First-principles data

Sc2Zr3Ir3Cu2Sn2Sb3 (Imm2, no. 44)
functional: r2SCANh
calculated bandgap energy: 1.0 eV

Zn15GeS16 (I-43m)
functional: DFT-HSE06
calculated bandgap energy: 2.2 eV

LiBaScS3 (Cmcm, no. 63)
functional: DFT-HSE06
calculated bandgap energy: 2.4 eV

NaGdZn6Ni12O32 (Cm, no. 8)
functional: DFT-HSE06
calculated bandgap energy: 2.3 eV

ScGa3Al2 (P-3m1, no. 164)
functional: DFT-r2SCAN
calculated bandgap energy: 0.0 eV

SrIn2S4 (Cccm)
functional: DFT-HSE06
calculated bandgap energy: 3.2 eV

CaPtSc6I12 (R-3, no. 148)
functional: r2SCAN+rVV10
calculated bandgap energy: 0.9 eV

NaSi6N4 (P1, no. 1)
functional: DFT-HSE06
calculated bandgap energy: 1.2 eV

PbGaF7 (P21, no. 4)
functional: DD-r2SCANH with spin-orbit coupling
calculated bandgap energy: 5.9 eV

NaCuO2 (Cmcm, no. 63)
functional: r2SCAN+U
calculated bandgap energy: 1.0 eV

In15MoO24 (C2, no. 5)
functional: DFT-HSE06
calculated bandgap energy: 0.0 eV

LiY(CN2)2 (Pbcn, no. 60)
functional: r2SCAN+rVV10
calculated bandgap energy: 3.8 eV

LuHO (F-43m, no. 216)
functional: DD-r2SCANH with spin-orbit coupling
calculated bandgap energy: 5.8 eV

pyrochlore Eu2Pt2O7
functional: DFT-HSE06
calculated bandgap energy: 2.5 eV

Ti2PbO (Cmcm, no. 63)
functional: DFT-r2SCAN
calculated bandgap energy: 0.0 eV

Zn23Be8SnTe32 (P-42m, no. 111)
functional: HSEsol
calculated bandgap energy: 1.4 eV

Sr2HfZrO6 (R-3, no. 148)
functional: PBE0
calculated bandgap energy: 6.3 eV

Ba2SrCa2Si2N6 (C2/c, no. 15)
functional: DFT-HSE06
calculated bandgap energy: 2.7 eV

Cs2Mg15H32 (C2/m)
functional: DFT-HSE06
calculated bandgap energy: 3.9 eV

PbSbTeSeI (Pnma, no. 62)
functional: DFT-HSE06
calculated bandgap energy: 1.6 eV

Mn3FeOs4 (Im-3m)
functional: DFT-r2SCAN
calculated bandgap energy: 0.0 eV

Ac4Bi2MgO4 (I4/mmm)
functional: DFT-HSE06
calculated bandgap energy: 0.8 eV

Ba24AuIn16P31 (P1, no. 1)
functional: HSEsol
calculated bandgap energy: 0.8 eV

CuAl2Sn2As5 (C2)
functional: DFT-HSE06
calculated bandgap energy: 0.9 eV